Simulation summary

low quartz (SiO2), complex formed by P substituting for Si and a Si vacancy (P_Si–V_Si), charge -3, atom: P with 4 O at 1.46 to 1.60 Å, part of the defect | DFT (r2SCAN) | Bader charge of P (ground state): 3.73 e
Si(100)-(2×1) passivated with one Cl per dimer atom (two per dimer), etch step (*Ge)2SiCl2 + Cl2(g) → (*Ge)SiCl3 + *GeCl (Cl2 breaking the Si-Ge back bond; once the site has reacted with 1 Cl2; Ge in place of three of the site's Si neighbours), 1.18 nm² cell | transition-state theory on ωB97M-V//r²SCAN+rVV10 (remark: r2SCAN+rVV10 missed its lab check on barriers; a lower path may exist; includes the strain of a crowded layer) | log10 of the rate of crossing the barrier in s⁻¹ (from the gas at 1 Torr, per free site, 25 °C): -6.8 | log10 of the rate of crossing the barrier in s⁻¹ (from the gas at 1 Torr, per free site, 250 °C): -2.9 | log10 of the rate of crossing the barrier in s⁻¹ (from the gas at 1 Torr, per free site, 600 °C): -0.7 | log10 of the rate constant of crossing the barrier in s⁻¹ (from the adsorbed state, 25 °C): -0.4 | log10 of the rate constant of crossing the barrier in s⁻¹ (from the adsorbed state, 250 °C): 4.8
bare (100) face of TiN, reaction PhSH → SPh* + H* (by S-H scission, with the H going to the surface's N; PhSH = benzenethiol), 1.16 nm² cell | r²SCAN+rVV10 | H-N distance at the transition state (a bond that the reaction forms): 1.56 Å | S-H distance at the transition state (a bond that the reaction breaks): 1.50 Å | lower bound on the transition state's imaginary frequency: 490 cm-1
gaseous GaH2Br, name: bromodihydridogallium | r²SCAN-D4//ωB97X-D3(BJ) (remark: not checked against measurements) | adiabatic ionization energy: 10.14 eV | vertical electron affinity: 0.44 eV | adiabatic electron affinity: 0.93 eV | anion vertical detachment energy: 1.87 eV
Si4O5N2 on Si(001), Si dangling bond (backed by three Si, a centre of the Pb family) near the interface, 0.9 Å into the Si from interface 1, total charge +1, reaction: Si-H → bare Si + H in a nearby bond | HISS (remark: one path at one site in one model; the products have a lower arrangement; the same calculation in HSE06 missed its lab check) | energy of the final state relative to the neutral passivated site alone and a hole at the valence edge of Si: 1.53 eV
gas-phase dissociative electron attachment e⁻ + Mo(CO)2(CNMe) → Mo(CO)2⁻ + CNMe, CNMe: methyl isocyanide | r²SCAN-D4//ωB97X-D3(BJ) (remark: not checked against measurements) | thermochemical threshold energy at 0 K: 1.30 eV
AlScGe (space group Cmcm), r2SCAN structure, axes a < c < b | DFT (PBEsol) | product ρλ of resistivity and mean free path (constant mean free path, along a): 14.3 ×10⁻¹⁶ Ω m² | product ρλ of resistivity and mean free path (constant mean free path, along b): 24.1 ×10⁻¹⁶ Ω m² | product ρλ of resistivity and mean free path (constant mean free path, along c): 23.4 ×10⁻¹⁶ Ω m² | product ρλ of resistivity and mean free path (constant mean free path, from the conductivity's mean over directions): 19.5 ×10⁻¹⁶ Ω m²
rutile TiO2 with 4 Ti replaced by Ta, plus 1 Ti vacancy, per 16 formula units, lowest arrangement found, stress-free, space group F222, the ideal rutile cell's axes a ≤ b | DFT-LDA (remark: the same calculation in r2SCAN+rVV10 missed its lab check; the rutile cell can't hold a distortion that may lower it; functionals disagree on whether it's polar; undoped rutile TiO2 comes out much too soft) | soft-mode frequency along a: 44 cm-1 | soft-mode frequency along b: 44 cm-1 | soft-mode frequency along c: 71 cm-1 | soft-mode share of the ionic permittivity along a: 0.46 | soft-mode share of the ionic permittivity along b: 0.46 | soft-mode share of the ionic permittivity along c: 0.18